HCl/m-HfO₂(1̄11) at a coverage of 10.7 HCl per nm², starting from the clean surface, 1.31 nm² cell | RPBE//r2SCAN+rVV10 (remark: a rebuilt layer, which a real surface needn't reach) | vacuum-level shift ΔE_vac from the unmodified surface, with the slab-interior potential as reference 2.05 eV
2-butyne adsorbed on hydroxylated α-Al2O3(0001), with 15.3 bridging OH per nm², coverage 0.73 per nm², intact | r2SCAN+rVV10 (remark: not checked against measurements) | E_ads (negative for stable adsorption) -0.55 eV
Ru(0001) with one hcp-bound O atom per four top-layer Ru atoms (2×2 periodicity), O atom (bonded to C, and to Ru of the surface) of intact adsorbed acetone, coverage 0.99 per nm² | RPBE ΔSCF on r2SCAN+rVV10 geometries (remark: not checked against measurements) | core-level O 1s binding-energy shift (relative to O bonded to C in gaseous acetone, after adding the adsorbate-free surface's work function) -0.89 eV
Mo(110)-(2×1)-O (θ = 1/2, 3-fold hollow sites), Cl atom (in BCl2; bonded to B, and to Mo of the surface) of reacted BCl3 (split into BCl2 (on Mo and O) and Cl (on Mo)), coverage 0.89 per nm² | r2SCAN on r2SCAN+rVV10 geometries (remark: other products may be lower) | Bader atomic charge q(Cl) in the electronic ground state -0.69 e | Bader charge of Cl with the core hole (hole charge included) -0.08 e | gain in QTAIM electron population of the adsorbate due to the core hole (exaggerates the charge transfer) 0.42
amorphous Ta₃₆Si₁₄N₅₀ with one added Na atom, relaxed from the largest voids, mean over sites | RPBE on r2SCAN geometries (remark: the same calculation in r2SCAN missed its lab check; a learned potential made the glass; the glass settled further at some sites; other atoms move most in some hops; single hops understate the barrier to diffusion) | lowest single-hop migration barrier 2.22 eV | solution energy at the saddle point of the lowest-barrier hop, relative to bulk Na 2.37 eV
GaAs in F-43m, O on As's site at the As core of the 90° Shockley partial, Burgers vector 1/6⟨112⟩, line along ⟨110⟩, glide plane (111), core structure: glide set, with the double-period reconstruction, one defect per 16.0 Å of line | r2SCAN meta-GGA | distance between oxygen and its closest atom in the bulk, charge +1 2.01 Å | Löwdin charge of O in the bulk, charge state +1 -0.67 e
CH₃C(CH₃)O/Ir(111) | rev-vdW-DF2 | vibrational zero-point energy change accompanying adsorption 0.03 eV | net Bader charge of the adsorbate -0.41 e | change in work function due to adsorption of one adsorbate per 1.03 nm² -0.60 eV | largest harmonic frequency of the adsorbed species 3022 cm^-1
C in Fd-3m, in uniaxial strain normal to (111), lateral lattice held | r2SCAN meta-GGA | bond length d of the most stretched C–C pair at a tensile strain of 12.8% 1.798 Å | bond length d of the most stretched C–C pair at a tensile strain of 13.5% 1.819 Å | bond length d of the most stretched C–C pair at a tensile strain of 14.2% 1.842 Å | bond length d of the most stretched C–C pair at a tensile strain of 15% 1.878 Å
the midpoint of the slip by 1/6[11-2] on (111) in a random fcc Cu0.75Zn0.25 alloy, without segregation | r2SCAN meta-GGA (remark: rough) | expansion normal to the fault plane 0.05 Å
an isolated pair of neutral He and Ta atoms, lowest electronic state found, relative to the separate atoms | scalar-relativistic CCSD(T) (remark: not checked against measurements; lacks spin-orbit coupling, which matters here) | pair interaction energy at an interatomic distance of 1.2 Å 8.537 eV | pair interaction energy at an interatomic distance of 1.3 Å 5.372 eV | pair interaction energy at an interatomic distance of 1.4 Å 3.388 eV | pair interaction energy at an interatomic distance of 1.5 Å 2.167 eV | pair interaction energy at an interatomic distance of 1.6 Å 1.431 eV | pair interaction energy at an interatomic distance of 1.8 Å 0.740 eV
elementary step CH₂CHC* → CH₂* + CHC* on the Co/Si termination of CoSi(100) in the presence of 15.4 preadsorbed Si atoms/nm², 1.17 nm² cell | RPBE//rev-vdW-DF2 (remark: the barrier may be too high, as the path starts above the reactants' lowest state) | activation energy from the adsorbed reactant 2.73 eV | change in transition-state energy from the clean surface, with both energies relative to the gas 0.64 eV
gas-phase DEA pathway from Al(NCO)₂ to the fragment anion NCO⁻ and its neutral counterpart Al(NCO) | r2SCAN-D4//ωB97X-D3(BJ) (remark: not checked against measurements) | 0 K thermochemical threshold energy 0.11 eV
vanadium on Mo's site beside a vacancy of Se in free-standing monolayer 2H-MoSe2 | HSE06 hybrid DFT (remark: may be a broken-symmetry spin state; such sites, shapes and spins missed their lab check) | total spin moment, charge state -2 1 μB
splitting of chemisorbed AlBr₂I into adsorbed AlBrI and a bromine adatom on Al-terminated Al₃Ta(110) | rev-vdW-DF2 | r(Al···Br) of the scissile bond in the transition structure 4.87 Å | magnitude of the TS imaginary frequency with the slab atoms held fixed 13 cm^-1 | net Bader charge of the adsorbate at the transition state -1.17 e | change in forward activation energy on including zero-point energy -0.01 eV
amorphous SiO2 with 4.1 OH per nm², reaction O-[C4H12NSi]* + CoCp2 → O-Co(C5H5)* + [C4H12NSi]C5H5 (CoCp2 = bis(cyclopentadienyl)cobalt) at a full inhibitor layer of bis(dimethylamino)dimethylsilane (bound by SiMe2(NMe2)2 + H* → SiC4H12N* + C2H7N; 2.1 per nm²), 1.45 nm² cell, gas at 10 Pa | transition-state theory on r2SCAN+rVV10 (remark: not checked against measurements; from a constrained structure, not a true saddle; its electronic state is in doubt; one patch of a glass that a learned potential made; the final products' energy is unknown; the slab has a lower form; with estimated vibrations) | log10 of the net rate per site in s⁻¹ at 150 °C, ignoring competing reactions -41.8 | log10 of the net rate per site in s⁻¹ at 250 °C, ignoring competing reactions -34.0 | log10 of the net rate per site in s⁻¹ at 350 °C, ignoring competing reactions -28.6
the reaction CH2CH* → C2H2* + H* on Cu(111) | rev-vdW-DF2 (remark: not checked against measurements) | surface reaction energy ΔE, each adsorbate in its own cell 0.03 eV
gaseous Cu(O2CH)2⁻, singlet, rearranged, anion of: bis(formato)copper | ωB97X-D3(BJ) | Cu-O distance (min.) 1.881 Å
bare Pt(111) surface, reaction HfCl4 → HfCl3* + Cl* at a full inhibitor layer of butanethiol (bound by BuSH → C4H9S* + ½ H2; 5.4 per nm²), less one molecule per cell,, 1.67 nm² cell, gas at 10 Pa | transition-state theory on optB88-vdW//r2SCAN+rVV10 (remark: not checked against measurements; from a constrained structure, not a true saddle; the inhibitors move aside, over an unknown barrier; the top may be a constrained point on the way into the layer; with estimated vibrations) | log k_b (base 10, backward reaction, s⁻¹) at 250 °C 12.9 | log10 of the site-normalised forward rate (s⁻¹) at 250 °C, reverse step neglected 4.1
clean TiN(100) surface, bis(ethylcyclopentadienyl)ruthenium adsorbed on a full inhibitor layer of trimethoxy(propyl)silane (bound by Si(nPr)(OMe)3 → SiC5H13O2* + CH3O*; 1.7 per nm²), less one molecule per cell,, 1.78 nm² cell | r2SCAN+rVV10 (remark: not checked against measurements; its electronic state is in doubt) | molecular adsorption energy, E(surface + molecule) − E(surface) − E(molecule) -1.08 eV
wurtzite CoO(0001) with 5.7 bridging OH per nm² (a model of cobalt's native oxide), tetrakis(dimethylamido)hafnium adsorbed on a full inhibitor layer of acetic acid (bound by AcOH + OH* → C2H3O2* + H2O; 5.7 per nm²), less one molecule per cell,, 1.40 nm² cell, gas at 10 Pa | transition-state theory on HSE06-D3(BJ)//r2SCAN+rVV10 (remark: not checked against measurements; with estimated vibrations) | log10 of the equilibrium fractional coverage of the molecular (non-dissociated) precursor state at 250 °C, ignoring its reactions -8.0
PtAl₂(111) surface in Fm3̄m, outer planes as cut: Al/Pt/Al/Al at depths of 0.0/0.9/1.7/3.4 Å | optB88-vdW//rev-vdW-DF2 (remark: not checked against measurements) | γ_surf 1.27 J m⁻²
aqueous cleavage of the B-O bond of [B(OH)2F-OSiH3]⁻ (a cluster model of borosilicate glass) by H3PO4, 3 further explicit waters, etchant at 1 mol/L, dissociative path | ωB97M-V/SMD//B3LYP-D4 (remark: this method missed its lab check) | Δ‡G at 25 °C (greatest increase from the reactants or any preceding local minimum) 32.5 kJ mol⁻¹ | log₁₀(k_TST/s⁻¹) per bond (25 °C, [etchant] = 1 M) 7.1 | log10 of the dilute-limit bimolecular TST rate constant per bond in M⁻¹ s⁻¹ at 25 °C 7.1
cubic Y₂O₃ in Ia3̄, Cl replacing O, with the pure elements as reservoirs | rev-vdW-DF2 with HSE06 band edges (remark: not checked against measurements) | formation energy with the Fermi level at midgap 2.61 eV | stable charge state q at midgap E_F 1 e
GaAs (001) (clean, c(4x4) alpha phase), neutral P atom on As's site, 1.28 nm² cell | RPBE//r2SCAN+rVV10 (remark: r2SCAN+rVV10 missed its lab check) | segregation energy from the eighth atomic layer to the sixth atomic layer (negative if favourable) 0.00 eV
Si, complex of a substitutional Al atom and a substitutional Au atom, charge -1, spin 1/2, about Cs symmetry, nucleus: Si with 3 Si at 2.32 to 2.36 Å and 1 Au at 2.36 Å, 4.11 Å from the atom with the most spin | PBEsol on HSE06 geometries | net spin within the atom's Voronoi cell 0.013 electrons
near-interface Ge dangling bond backed by three Ge, HfO₂ on Ge(001), 0.4 Å into the Ge from interface 1, the upper (001) face of Ge against HfO2 | HISS (remark: one site in one model; one charge is only metastable; a nearby site is lower; a lower state of another sort isn't counted; the same calculation in HSE06 failed its lab check on Si and SiC) | thermodynamic charge-state transition energy (+1/0) from the top of the germanium valence band -0.10 eV
bixbyite In₂O₃, H in an interstitial position, charge +1 | r2SCAN meta-GGA | d_NN(H–O) 0.99 Å | H–O stretching force constant for the nearest O atom 37.0 eV/Å² | distance between H and its 2nd closest neighboring O atom 1.77 Å | H–O stretching force constant for the 2nd nearest O atom -1.7 eV/Å² | d_NN(H–In) 2.27 Å | H–In stretching force constant for the nearest In atom 3.0 eV/Å²
SiH₃N(CH₃)₂_ad on the Si termination of tetragonal MoSi₂(112) already bearing O adatoms at an areal density of 12.1 nm⁻², 1.24 nm² cell | rev-vdW-DF2 (remark: this method missed its lab check on clean surfaces; the surface itself rearranges; the layer has a lower arrangement that the search missed; may include a further rebuilding of the surface) | adsorption energy (negative values indicate binding) -1.48 eV | E_ads − E_ads(clean surface), positive if weaker -0.20 eV
MeOH adsorbed on bare hexagonal La2O3(0001), coverage 0.83 per nm², reacted: split into CH3O (on La) and H (on La and O), 1 O-H bond opened | ωB97M-V//r2SCAN+rVV10 (remark: other products may be lower) | ΔE_ads, reactive, from the gas phase (exothermic < 0) -0.91 eV
monoclinic As₂Se₃ in P2₁/c, Mg replacing As, on the 4e site with 3 Se neighbours at a mean 2.42 Å | HSE06 hybrid DFT (remark: not checked against measurements) | minimum stable charge state -1 e
heavily arsenic-doped Si₃Ge (P-4m2) with 4.17% silicon-site substitution (1.5×10²¹ cm⁻³), ordered alloy, periodic array of neutral dopants, site beside 2 Si and 2 Ge, at the undoped r2SCAN lattice, site symmetry mm2, no spin-orbit coupling | TASK on r2SCAN geometries (remark: not checked against measurements; another form is close in energy, and other methods may prefer it) | Fermi level position above the conduction band edge of the undoped host in the rigid-band approximation (RBA) at the same electron count 0.611 eV | D(E_F) for rigid bands of the pure host at matched electron density 6.1e+21 per eV per cm³
rock-salt LaS in Fm3̄m, r2SCAN structure | LAK (remark: without dispersion, so weakly bound layers or chains may lie too far apart) | Fermi velocity averaged over the Fermi surface 8.00 ×10⁵ m/s